{"formula": "O vacancy decorated with 2 H atoms in the interfacial region of Al2O3 on GaN(0001)", "case": "4.8 Å into the amorphous Al2O3 from interface 1, the Ga face, (0001), of GaN against Al2O3", "xc": "r2SCAN meta-GGA", "remark": "one site in one model; this method missed its lab check", "Al–H separation at charge state +2 [Å]": 1.596, "harmonic Al-H stretch wavenumber, charge state +2 [1/cm]": 1852, "anharmonic Al-H stretch vibration wavenumber, q = +2 [1/cm]": 1798, "harmonic Al–²H stretching frequency, charge state +2 [1/cm]": 1333, "Al-D stretch frequency including anharmonicity, defect charge +2 [1/cm]": 1305}
{"formula": "complexation reaction [Ti(H2O)6]³⁺ + C2O4²⁻ = [Ti(C2O4)(H2O)4]⁺ + 2 H2O in water", "case": "ligand, in any protonation state: oxalate", "xc": "PBE0-D3(BJ)/SMD//B3LYP-D4 with 12 explicit outer waters", "remark": "the same calculation in ωB97M-V/SMD missed its lab check; the method's mean absolute error on like measurements is 3.3 log units", "binding constant expressed as log10 K at 25 °C": 10.4}
{"formula": "[Ir(C3H2O4)(H2O)4]⁺(aq)", "case": "octahedral, singlet, ligand bound by 2 carboxyl O; ligand, in any protonation state: malonate", "xc": "B3LYP-D4/C-PCM with no outer waters", "highest harmonic vibrational frequency [1/cm]": 3766}
{"formula": "α-cristobalite SiO2(101) with 2.4 OSiMe3 and 2.4 OH per nm²", "case": "C atom (in a molecule with no bond to the surface; bonded to 3 H and C; 0.5 Å below the adsorbate-free surface's top heavy atom) of intact adsorbed Hf(MeCp)2Me(OMe), coverage 0.61 per nm²", "xc": "PBEsol ΔSCF on r2SCAN+rVV10 geometries", "remark": "not checked against measurements; one of several forms of this termination", "core-level C 1s binding-energy shift (relative to C bonded to 3 H and C in gaseous Hf(MeCp)2Me(OMe), 1.50 Å from its heavy neighbour) [eV]": -1.47}